First-principles data

A sheet of BN was studied in PBEsol+D3(BJ), where its E_vac − E_VBM equals 5.89 eV.
Within LDA, neutral V_Se in trigonal ordered TiS₁.₅Se₀.₅ (P3m1) (supercell of 24 atoms) (remark: doubtful) is found to have a density of states N(E) averaged over approximately EF ± 0.4 eV of 0.433 states/eV per atom.
Within HSE06@PBE, the (111) surface of cubic K₂PdCl₆ (Fm-3m) (slab thickness = 5.7 Å) is found to have a calculated minimum vertical band gap of 2.743 eV.
I_Se (next to 6 Pb) in trigonal Pb₂SnSe₃ (P-3m1) (site fraction 1/12) was studied in PBE, where its calculated electronic gap between occupied and empty levels equals 0.000 eV.
β-InGaO₃ was studied in r2SCANh, where its calculated minimum vertical band gap equals 3.255 eV. In the lab, it shows a band gap of 3.3 eV (β-Ga2O3 type, approximate).
Within SevenNet-l3i5 (machine-learned potential), cubic K₃SbS₄ (I-43m) is found to have a ΔHf of -0.91 eV per atom.
Within LDA, the (100) surface of tetragonal TiBrCl (P4/nmm) (slab thickness = 11.0 Å) is found to have a maximum site-projected spin moment of 1.438 μ_B.
Within PBE, cubic perovskite CsPbF₃ is found to have a vL (polycrystal) of 3.265 km s⁻¹, a polycrystalline transverse sound velocity of 1.671 km s⁻¹ and a Debye temperature ΘD from the average sound velocity of 194.7 K.
Within LDA, the (010) surface of orthorhombic ordered Mg₀.₂₅Zn₀.₇₅O (Amm2) (slab thickness = 11.9 Å) is found to have an E_vac − E_VBM of 6.14 eV.
cubic AlB₃P₄ (P-43m) was studied in r2SCAN, where its volume equals 13.8 A^3/atom.
Within BLYP, Fe2P-type Pt₂Ge (remark: doubtful: it includes the strain energy of another functional's geometry) is found to have a ΔHf of -0.15 eV per atom.
The (11-20) surface of HfMoN2 (P-6m2) (4.5 Å film) was studied in BLYP, where its density of states N(E) averaged over approximately EF ± 0.2 eV equals 0.550 states/eV per atom.
Within HSE06@PBE, a (110) film of KCl (thickness ≈ 9 Å, Rb substituted for the outermost K) is found to have a calculated band gap of 5.61 eV.
Within PBEsol, orthorhombic ordered Ge₁.₅Si₁.₅N₄ (Imm2) is found to have a direction-averaged hole mass mh (harmonic mean) of 0.748 m_e.
The (010) surface of Na2MnCl4 (Pbam) (5.9 Å film) was studied in revPBE, where its E_vac − E_VBM equals 5.09 eV.
Within HSE06@PBE, Na2PtC2 (P-3m1) is found to have a calculated band gap of 0.98 eV.
The (110) surface of thortveitite-type Cd₂As₂O₇ (slab thickness = 11.1 Å) was studied in HSE06@PBE, where its E_vac − E_VBM equals 8.61 eV.
Within r2SCAN, trigonal ordered HfS₀.₅SeTe₀.₅ (P3m1) (remark: doubtful: it includes the strain energy of another functional's geometry) is found to have a ΔHf of -1.46 eV per atom.
Within vdW-DF-C09, the (001) surface of rutile HfO₂ (slab thickness = 9.7 Å) is found to have a calculated band gap of 3.91 eV. In the lab, bulk HfO2 (amorphous) shows a band gap of 5.7 eV (electron energy loss spectroscopy).
Within PBEsol, the (100) surface of tetragonal ordered InP₀.₆Sb₀.₄ (I-4m2) (slab thickness = 6.5 Å) is found to have a nearest-neighbor distance averaged over all atoms of 2.605 Å, a slab thickness between the outermost nuclei of 5.173 Å and a closest atom–atom distance of 2.542 Å.
Within PBE, tetragonal Sr₂CoMnO₅ (P4/mmm) is found to have a magnetization M of 0.63 μ_B/atom.
Ca_Sr in tetragonal Sr₂TiSnO₆ (I4/m) (site fraction 1/8) was studied in PBE, where its energy of substitution equals 0.22 eV.
A sheet of trigonal Zn₂PBr (P3m1) (N = 4 layers) was studied in HSE06 (remark: doubtful), where its CBM depth below vacuum equals 3.66 eV.
rhombohedral KTaO₃ (R-3) was studied in PBE, where its direction-averaged hole mass mh (harmonic mean) equals 2.264 m_e.
orthorhombic ZrHf₂SiO₈ (Pmmm) was studied in SevenNet-0 (machine-learned potential), where its volume equals 11.8 A^3/atom.
Within PBEsol+U, cubic Rb₂MnHgF₆ (Fm-3m) is found to have a maximum site-projected spin moment of 4.620 μ_B.
A neutral O interstitial in InAlO3 (R32) (40-atom cell, from the pure elements) was studied in PBE, where its formation energy E_f equals 1.90 eV.
Within PW91, rhombohedral TiNbH₄ (R-3m) is found to have a density of states N(E) averaged over approximately EF ± 0.4 eV of 0.391 states/eV per atom.
Within PBE, the (001) surface of LuN (Fm-3m) (9.4 Å film) is found to have an E_vac − E_VBM of 3.22 eV.
I substituting for S (site 1 of 5) in Mg4CdS5 (R3m) (20% I) was studied in PBE, where its unit-cell parameter a equals 4.095 Å, its unit-cell edge length c equals 54.48 Å, its ⟨d⟩ from the doped site to its 4 NNs equals 3.071 Å and its per-atom volume change ΔV/V0 equals 11.34 %.
Ge_In in monoclinic CuInF₄ (C2/m) (site fraction 1/5) was studied in PBEsol, where its unit-cell parameter a equals 6.795 Å, its lattice parameter b equals 7.242 Å, its unit-cell edge length c equals 3.330 Å, its ⟨d⟩ from the doped site to its 6 NNs equals 2.219 Å and its per-atom volume change ΔV/V0 equals -2.931 %.
Within MACE-MPA-0 (machine-learned potential), Ga substituting for Al in TaOs2Al (Fm-3m) (1 in 8) is found to have an energy of substitution of 1.04 eV.